DFT results

Q: What does PBEsol give for monoclinic HgZn2Te3 (mercury zinc telluride) (space group #8) (Imm2 order)?
A: The ΔE relative to the Cc configuration is 0.718 meV per atom.

Task: estimate the HSE06 result for Hg3SeTe2 (space group Cm) (Imm2 order) (remark: doubtful: it includes the strain energy of another functional's geometry).
Answer: ΔE relative to the Cc configuration -0.068 meV per atom

Task: estimate the rSCAN result for monoclinic Cu2SiSe3 (space group #8) (Imm2 order) (remark: doubtful: it includes the strain energy of another functional's geometry).
Answer: ΔE relative to the Cc configuration 8.071 meV per atom

Task: estimate the HSE06 result for AlGaSSe2 (space group Cm) (Cm order with 71% unlike pairs).
Answer: ΔE relative to the Cc configuration 0.179 meV per atom